First-principles data

the aqueous oxidation of the Si-H bond of Si(SiH3)(CH3)(OH)-H (a cluster model of silicon with carbon) by peracetic acid, 3 further explicit waters, etchant at 1 mol/L, multistep oxidation | LC-ωPBE-D3(BJ)/SMD//B3LYP-D4 (remark: this method missed its lab check; the change with temperature is unreliable) | log10 of the Eyring rate per bond in s⁻¹ (80 °C, 1 mol/L of etchant): -7.4